DFT results

DD-PBE0 gives an interstitial O2 molecule in a-InGaZnO of composition In:Ga:Zn = 2:1:2 (remark: a learned potential made the glass; not checked against measurements; it may sooner change its charge at most sites; a lower hop is often missed; one hop doesn't show how mobile it is; the sites that gave a value needn't be typical) a standard deviation over sites beside voids of the lowest single-hop barrier (charge 0, O2 moves to another place) of 0.67 eV.